crystal & symmetry & theory & remark & calculated lowest direct band-gap energy E$_{dir}$ [eV] \\
\hline
GaBSb$_2$ & P$\bar{4}$m2 & r2SCAN meta-GGA & doubtful: the gap is so narrow that the bands may be crossed or inverted & 0.105 \\